Within DD-r2SCAN, Hg incorporated on the Zr sublattice in monoclinic ZrO2 (spin magnetic moments of 0 and 1 μB in charge states 0 and -1, respectively, metastable in charge state 0) (remark: a lower electronic state was found; one charge is never the lowest (negative U); such values missed their lab check) is found to have a classical (Franck-Condon) emission energy for radiative electron capture at charge 0 of 3.60 eV. Within r²SCAN, Cl solute at the Σ9(221)[1-10] STGB in fcc Ir (one solute per 0.89 nm² of GB, occupying the most loosely packed Ir site) (remark: this method missed its lab check) is found to have an E_seg vs. substitutional solute in bulk Ir (E_seg < 0: segregation favored) of -1.86 eV. A Zn atom (neighbours O at 1.94, 1.96 and 2.07 Å; H at 1.62 Å; nearest metal Zn at 2.67 Å; 1.62 Å from the defect) at interstitial H (charge -1; as H on metal; nearest metals Zn at 1.6 Å, Zn at 1.7 Å, Ga at 2.7 Å, In at 2.9 Å and In at 3.3 Å) in a-InGaZnO4 (cooling rate 3 K/ps) was studied in r²SCAN (remark: not checked against measurements; a learned potential made the glass; usually not the lowest form at this charge; without the cell's charged background, about 0.2 eV higher per unit of positive charge; with the core hole its sign may differ), where its initial-state Zn 1s core-level binding energy shift relative to the Zn average in the defect-free film equals 0.57 eV and its change in the atom's initial-state Zn 1s binding energy on introducing the defect equals 0.02 eV. The reaction H* + H* → H2(g) (recombinative desorption) at the two atoms of one dimer (Si-H and Si-H) on otherwise clean silicon (001)-2×1 surface with one germanium atom just beneath the site (surface cell area 2.36 nm²) was studied in RPBE//r2SCAN+rVV10 (remark: not checked against measurements), where its reaction energy including product desorption equals 1.65 eV, its reaction energy with products still adsorbed equals 1.68 eV and its product desorption energy equals -0.02 eV. Al-terminated θ-CuAl2(110) under a graphene monolayer (cut with its top layer 1.35 Å above the next (Al) layer, termination variant 1, 163 Å² surface cell) was studied in LAK + Boltzmann transport (remark: the same calculation in r2SCAN missed its lab check on pure metals), where its diffuse scattering fraction 1 - p (0 for specular scattering) equals 0.393, its Δρ·d per surface, thick-film limit, averaged over current directions equals 5.29 μΩ cm nm, its thickness-normalized surface resistivity contribution, Δρ·t per surface, thick film, [001] current direction equals 4.22 μΩ cm nm and its thickness-normalized surface resistivity contribution, Δρ·t per surface, thick film, [1-10] current direction equals 6.35 μΩ cm nm. Within ωB97M-V//ωB97X-D3(BJ), gaseous BCl (name: boron monochloride) is found to have a B 2s contribution to the orbital from which the electron is removed in vertical ionisation of 62 %, a B 2p contribution to the orbital from which the electron is removed in vertical ionisation of 22 %, a Cl 3p contribution to the orbital from which the electron is removed in vertical ionisation of 12 %, a hole-orbital weight outside the occupied free-atom shells (vertical ionization) of 5 % and a hole-orbital RMS radius (vertical ionisation) of 1.4 Å. Within a collision-limit estimate on ωB97M(2)//PBE0-D3(BJ), the gas-phase reaction ZrI(OMe)3 → Zr(OMe)3 + I (remark: not checked against measurements) is found to have an upper-bound log10 k(p→∞) at 200 °C, with k in s⁻¹ of -22.3, an upper-bound log10 k(p→∞) at 300 °C, with k in s⁻¹ of -15.3 and an upper-bound log10 k(p→∞) at 400 °C, with k in s⁻¹ of -10.4. Within transition-state theory on r2SCAN+rVV10, the reaction Hf(MeCp)2Me(OMe) → C14H19HfO* + H* (by C-H scission; Hf(MeCp)2Me(OMe) = methoxo(methyl)bis(methylcyclopentadienyl)hafnium) at a full inhibitor layer of butanethiol (bound by BuSH → C4H9S* + ½ H2; 5.7 per nm²), less one molecule per cell, on pristine Ru(0001) (lateral cell area 1.57 nm², under 10 Pa of gas) (remark: not checked against measurements; an unconfirmed saddle; assumes that the H is carried off; with estimated vibrations) is found to have a log10 of the net turnover frequency in s⁻¹ at 150 °C, neglecting competing reactions of -16.8, a log10 of the net turnover frequency in s⁻¹ at 250 °C, neglecting competing reactions of -14.5 and a log10 of the net turnover frequency in s⁻¹ at 350 °C, neglecting competing reactions of -12.8.